DFT results

Calculations on Ru(dmbd)(CO)3 adsorbed on Ru(0001) precovered with 7.5 H per nm² (1.59 nm² cell, dmbd: 2,3-dimethylbutadiene) with rev-vdW-DF2 (remark: a ligand is bound by another atom than usual) yield a minimum Ru(ads)-Ru(surf) bond distance of 2.62 Å, a nearest-neighbour C_ads–Ru_surf distance of 2.03 Å, a nearest-neighbour O_ads–Ru_surf distance of 2.35 Å, a r_max(Ru–C), adsorbate-internal bonds of 2.33 Å, a maximum C–C bond distance in the adsorbate of 1.51 Å and a r(Ru–O) within the adsorbate of 2.30 Å.